## YNbPt2Sn2 (Pmn21)
r²SCAN results
refractive indices for light polarised (along a): 4.258
refractive indices for light polarised (along b): 4.204
refractive indices for light polarised (along c): 4.261

## NH4LiBeF4 (Pna21)
r²SCAN results
refractive indices for light polarised (along a): 1.368
refractive indices for light polarised (along b): 1.360
refractive indices for light polarised (along c): 1.365